Computed values

* beta-Ga2O3 in C2/m, phosphorus on the oxygen site (P_{O}), charge +2, spin 1/2, on the O site with 3 Ga at a mean 1.91 Å, about C1 symmetry, nucleus: Ga with 5 O at 1.92 to 2.09 Å and 1 P at 2.38 Å, 2.38 Å from the atom with the most spin: PBEsol on HSE06 geometries (remark: this charge is never the stable one; the isotropic part lacks core polarization) isotropic hf interaction constant a of ⁶⁹Ga 155 MHz, ⁶⁹Ga anisotropic hyperfine parameter b (A∥ = a + 2b) 12.6 MHz